Computed values

At the r²SCAN level, the (Bi_{Si} + C_{i}) complex in Si (charge +1, Cs symmetry, local vibrational mode: the highest of 3) shows a proportion of the vibrational mode's kinetic energy localised on the carbon of the defect of 0.81, a mode KE fraction on one Si (1.76 Å from defect C) of 0.11, a mode KE fraction on one Si (1.81 Å from defect C) of 0.07 and a vibration angle of the defect's C atom from a ⟨110⟩ direction of 2 °.